Calculated properties

Calculations on electron transport in boron nitride (space group Fmm2) with HSE06 + spin-orbit coupling yield a thermoelectric power (TEP) at 600 K with doping of 1e+18 per cubic centimetre of -538 μV/K, a thermoelectric power (TEP) at 600 K with doping of 1e+19 per cubic centimetre of -341 μV/K, a thermoelectric power (TEP) at 600 K with doping of 1e+20 per cubic centimetre of -159 μV/K and a thermoelectric power (TEP) at 600 K with doping of 1e+21 per cubic centimetre of -47 μV/K.

Calculations on electron transport in Sn2TeSe6 (space group C2/m) with HSE06 + spin-orbit coupling yield a thermoelectric power (TEP) at 600 K with doping of 1e+18 per cubic centimetre of -522 μV/K, a thermoelectric power (TEP) at 600 K with doping of 1e+19 per cubic centimetre of -377 μV/K, a thermoelectric power (TEP) at 600 K with doping of 1e+20 per cubic centimetre of -195 μV/K and a thermoelectric power (TEP) at 600 K with doping of 1e+21 per cubic centimetre of -59 μV/K.

Calculations on positive charge carriers (holes) in LiGeNbO5 (space group Pnma) with r2SCAN + spin-orbit coupling yield a thermoelectric power (TEP) at 600 K with doping of 1e+18 per cubic centimetre of 760 μV/K, a thermoelectric power (TEP) at 600 K with doping of 1e+19 per cubic centimetre of 562 μV/K, a thermoelectric power (TEP) at 600 K with doping of 1e+20 per cubic centimetre of 364 μV/K and a thermoelectric power (TEP) at 600 K with doping of 1e+21 per cubic centimetre of 167 μV/K.

With HSE06 + spin-orbit coupling, we obtain for positive charge carriers (holes) in Cu2InGaTe2Se2 (space group C2) a thermoelectric power (TEP) at 600 K with doping of 1e+18 per cubic centimetre of 530 μV/K, a thermoelectric power (TEP) at 600 K with doping of 1e+19 per cubic centimetre of 338 μV/K, a thermoelectric power (TEP) at 600 K with doping of 1e+20 per cubic centimetre of 180 μV/K and a thermoelectric power (TEP) at 600 K with doping of 1e+21 per cubic centimetre of 79 μV/K.

With HSE06 + spin-orbit coupling, we obtain for electrons in MgSiO3 post-perovskite (space group Cmcm) a thermoelectric power (TEP) at 600 K with doping of 1e+18 per cubic centimetre of -463 μV/K, a thermoelectric power (TEP) at 600 K with doping of 1e+19 per cubic centimetre of -269 μV/K and a thermoelectric power (TEP) at 600 K with doping of 1e+20 per cubic centimetre of -103 μV/K.

With r2SCAN + spin-orbit coupling, we obtain for positive charge carriers (holes) in strontium calcium bismuth oxide Sr2Ca2Bi2O (space group I4/mmm) (remark: The undoped crystal's own electrons and holes change the coefficient by 10 μV/K or more up to 10¹⁸ per cm³ at 900 K, and the second set's often at heavier doping and lower temperature too. Those values hang on the gap, and on giving electrons and holes the same relaxation time. r2SCAN usually makes a gap too narrow. HSE06 gives these bands a gap of 0.76 eV) a thermoelectric power (TEP) at 600 K with doping of 1e+18 per cubic centimetre of 480 μV/K, a thermoelectric power (TEP) at 600 K with doping of 1e+19 per cubic centimetre of 292 μV/K and a thermoelectric power (TEP) at 600 K with doping of 1e+20 per cubic centimetre of 127 μV/K.

With HSE06 + spin-orbit coupling, we obtain for positive charge carriers (holes) in Sn4TeS3 (space group Pm) a thermoelectric power (TEP) at 600 K with doping of 1e+18 per cubic centimetre of 512 μV/K, a thermoelectric power (TEP) at 600 K with doping of 1e+19 per cubic centimetre of 323 μV/K and a thermoelectric power (TEP) at 600 K with doping of 1e+20 per cubic centimetre of 127 μV/K.

Calculations on electron transport in hafnium zirconium oxide Hf3ZrO8 (space group P-1) with HSE06 + spin-orbit coupling yield a thermoelectric power (TEP) at 600 K with doping of 1e+18 per cubic centimetre of -674 μV/K, a thermoelectric power (TEP) at 600 K with doping of 1e+19 per cubic centimetre of -476 μV/K, a thermoelectric power (TEP) at 600 K with doping of 1e+20 per cubic centimetre of -282 μV/K and a thermoelectric power (TEP) at 600 K with doping of 1e+21 per cubic centimetre of -113 μV/K.

With HSE06 + spin-orbit coupling, we obtain for positive charge carriers (holes) in B8 barium oxide a thermoelectric power (TEP) at 600 K with doping of 1e+18 per cubic centimetre of 799 μV/K, a thermoelectric power (TEP) at 600 K with doping of 1e+19 per cubic centimetre of 601 μV/K, a thermoelectric power (TEP) at 600 K with doping of 1e+20 per cubic centimetre of 404 μV/K and a thermoelectric power (TEP) at 600 K with doping of 1e+21 per cubic centimetre of 220 μV/K.

Calculations on electron transport in silver indium aluminum selenide Ag3InAl2Se6 (space group I-4) with r2SCAN + spin-orbit coupling yield a thermoelectric power (TEP) at 600 K with doping of 1e+18 per cubic centimetre of -343 μV/K, a thermoelectric power (TEP) at 600 K with doping of 1e+19 per cubic centimetre of -162 μV/K and a thermoelectric power (TEP) at 600 K with doping of 1e+20 per cubic centimetre of -46 μV/K.

Calculations on electron transport in calcium tetraborate (space group Pmn21) with r2SCAN + spin-orbit coupling yield a thermoelectric power (TEP) at 600 K with doping of 1e+18 per cubic centimetre of -691 μV/K, a thermoelectric power (TEP) at 600 K with doping of 1e+19 per cubic centimetre of -493 μV/K, a thermoelectric power (TEP) at 600 K with doping of 1e+20 per cubic centimetre of -298 μV/K and a thermoelectric power (TEP) at 600 K with doping of 1e+21 per cubic centimetre of -125 μV/K.

With r2SCAN + spin-orbit coupling, we obtain for electron transport in osmium ditelluride (space group Pnnm) (remark: The undoped crystal's own electrons and holes change the coefficient by 10 μV/K or more up to 10¹⁹ per cm³ at 900 K, and the second set's often at heavier doping and lower temperature too. Those values hang on the gap, and on giving electrons and holes the same relaxation time. r2SCAN usually makes a gap too narrow. HSE06 gives these bands a gap of 1.07 eV) a thermoelectric power (TEP) at 600 K with doping of 1e+18 per cubic centimetre of -547 μV/K, a thermoelectric power (TEP) at 600 K with doping of 1e+19 per cubic centimetre of -355 μV/K, a thermoelectric power (TEP) at 600 K with doping of 1e+20 per cubic centimetre of -178 μV/K and a thermoelectric power (TEP) at 600 K with doping of 1e+21 per cubic centimetre of -106 μV/K.